r2SCAN with independent particles and HSE06's gap predicts that SiP₆SeCl₂ (space group P2₁/c, no. 14) (gap: HSE06, wavelength: 589, thickness: 500) has a spread of the onset of absorption between polarisations of 1.77 eV, an absorption coefficient at 589 nm of 4.35 per μm, a limiting solar efficiency of a film 500 nm thick of 27.2 % and an electronic permittivity by independent particles of 7.25.

r2SCAN+rVV10 with independent particles and HSE06's gap gives Mg2TeSe (space group P3m1) a spread of the onset of absorption between polarisations of 0.54 eV, an electronic permittivity by independent particles of 4.84, a limiting solar efficiency of a film 500 nm thick of 4.6 % and an absorption coefficient at 589 nm of 0.00 per μm.

r2SCAN with independent particles and r2SCANh's gap gives TiZnSb₂ (space group I4̄2d, no. 122) (gap: own, wavelength: 589, thickness: 500) a spread of the onset of absorption between polarisations of 0.00 eV, an absorption coefficient at 589 nm of 57.82 per μm, a limiting solar efficiency of a film 500 nm thick of 21.9 % and an electronic permittivity by independent particles of 15.77.

r2SCAN+rVV10 with independent particles and HSE06's gap gives Ag₂HgSiSe₃S (space group Cm, no. 8) a spread of the onset of absorption between polarisations of 0.46 eV, an electronic permittivity by independent particles of 7.62, a limiting solar efficiency of a film 500 nm thick of 27.8 % and an absorption coefficient at 589 nm of 6.89 per μm.

r2SCAN with independent particles and HSE06's gap predicts that CdI2-type SiS2 (space group P-3m1) (gap: HSE06, wavelength: 589, thickness: 500) has a spread of the onset of absorption between polarisations of 0.10 eV, an absorption coefficient at 589 nm of 0.00 per μm, a limiting solar efficiency of a film 500 nm thick of 2.4 % and an electronic permittivity by independent particles of 6.86.

r2SCAN with independent particles and G0W0's gap predicts that MgPdO3 (space group R-3) (gap: G0W0, wavelength: 193, thickness: 500) has a spread of the onset of absorption between polarisations of 0.02 eV, an absorption coefficient at 193 nm of 141.85 per μm, a limiting solar efficiency of a film 500 nm thick of 2.0 %, an electronic permittivity by independent particles of 6.39 and a Abbe number of 9.9.

r2SCAN with independent particles and HSE06's gap predicts that InS₉ (space group R3̄, no. 148) (gap: HSE06, wavelength: 589, thickness: 500) has a spread of the onset of absorption between polarisations of 0.07 eV, an absorption coefficient at 589 nm of 1.73 per μm, a limiting solar efficiency of a film 500 nm thick of 23.5 % and an electronic permittivity by independent particles of 6.71.

r2SCAN+U with independent particles and r2SCAN+U's gap predicts that CoVO₄ (space group Cc, no. 9) has a spread of the onset of absorption between polarisations of 0.04 eV.